HfTi4Sn in P6/mmm by r2SCAN → DOS at EF with SOC 0.34 per eV per atom
NbAuZn in I4mm by r2SCAN → DOS at EF with SOC 0.32 per eV per atom